Simulation summary

AuRhFe₂ (space group I4/mmm, tetragonal); DFT (r2SCAN); bulk resistivity times mean free path along the axis where the product is largest: 12.0 ×10⁻¹⁶ Ω m²; transport spin polarization Pt: 51 %
Sc8AlC4 (space group I4/m); DFT (r2SCAN); bulk resistivity times mean free path along the axis where the product is largest: 55.1 ×10⁻¹⁶ Ω m²; transport spin polarization Pt: 10 %
Ga₃Rh₂Sr (space group P6/mmm, hexagonal); DFT (r2SCAN); bulk resistivity times mean free path along the axis where the product is largest: 19.8 ×10⁻¹⁶ Ω m²
Pt₃NbLa₂Ge₄ (space group P4̄m2, tetragonal); DFT (r2SCAN); bulk resistivity times mean free path along the axis where the product is largest: 228 ×10⁻¹⁶ Ω m²
Cu₃LaCa (space group Cmcm, orthorhombic); DFT (r2SCAN); bulk resistivity times mean free path along the axis where the product is largest: 22.1 ×10⁻¹⁶ Ω m²
PdY₂Ge₆ (space group Amm2, orthorhombic); DFT (r2SCAN); bulk resistivity times mean free path along the axis where the product is largest: 55.0 ×10⁻¹⁶ Ω m²
BaRhZn2Ga (space group P4/mmm); DFT (r2SCAN); bulk resistivity times mean free path along the axis where the product is largest: 28.8 ×10⁻¹⁶ Ω m²
SrNiRh2Ga4 (space group R-3m); DFT (r2SCAN); bulk resistivity times mean free path along the axis where the product is largest: 63.2 ×10⁻¹⁶ Ω m²
AlLaCa₂O (space group P4/mmm, tetragonal); DFT (r2SCAN); bulk resistivity times mean free path along the axis where the product is largest: 267 ×10⁻¹⁶ Ω m²
La6Ir4Ag (space group Cmcm); DFT (r2SCAN); bulk resistivity times mean free path along the axis where the product is largest: 49.9 ×10⁻¹⁶ Ω m²
ordered RhIn₀.₅Ga₀.₅ (space group P4/mmm, tetragonal); DFT (r2SCAN); bulk resistivity times mean free path along the axis where the product is largest: 16.1 ×10⁻¹⁶ Ω m²
Ru6Ga5Al (space group Cmmm); DFT (r2SCAN); bulk resistivity times mean free path along the axis where the product is largest: 7.15 ×10⁻¹⁶ Ω m²
La2NiPdN (space group P4/mmm); DFT (r2SCAN); bulk resistivity times mean free path along the axis where the product is largest: 17.9 ×10⁻¹⁶ Ω m²; transport spin polarization Pt: 25 %
GaZn₃Ba₃ (space group C2/m, monoclinic); DFT (r2SCAN); bulk resistivity times mean free path along the axis where the product is largest: 62.0 ×10⁻¹⁶ Ω m²
In₅AgY (space group P4/mmm, tetragonal); DFT (r2SCAN); bulk resistivity times mean free path along the axis where the product is largest: 18.3 ×10⁻¹⁶ Ω m²
Rh₂ZrSr (space group P4/mmm, tetragonal); DFT (r2SCAN); bulk resistivity times mean free path along the axis where the product is largest: 20.6 ×10⁻¹⁶ Ω m²